Crystal; Space group; Functional; Calculated E_g [eV]
Ba6Si5N2; Pmmn; HSE06; 0.00
SrAg2RhF8; P2/m; HSE06; 0.00
Rh5Zn4Si; P4/mmm; r2SCAN; 0.00
CuBeCr4Se8; F-43m; r2SCAN; 0.00